DFT results

Calculations on RbSH in P21/m with r²SCAN yield a volume of 27 Å³/atom.
Calculations on RbMnCrS2 in Cmme, No. 67 with r²SCAN yield a volume of 22 Å³/atom.